Rh3MnNa3S8 (R-3m, no. 166) / r2SCAN meta-GGA / electric field gradient V_zz at Na: -0.34 ×10²¹ V/m² / asymmetry parameter of the electric field gradient at Na: 0.61 / size of the Na NMR quadrupolar coupling C_Q: 0.848 MHz / highest-frequency Na NQR line: 0.449 MHz / electric field gradient V_zz at Mn: 1.78 ×10²¹ V/m² / asymmetry parameter of the electric field gradient at Mn: 0.00
Ga4Co3Zr2 (Fmmm, no. 69) / r2SCAN meta-GGA / electric field gradient V_zz at Zr: -4.63 ×10²¹ V/m² / asymmetry parameter of the electric field gradient at Zr: 0.99 / size of the Zr NMR quadrupolar coupling C_Q: 19.7 MHz / highest-frequency Zr NQR line: 5.22 MHz / electric field gradient V_zz at Ga: -6.00 ×10²¹ V/m² / asymmetry parameter of the electric field gradient at Ga: 0.60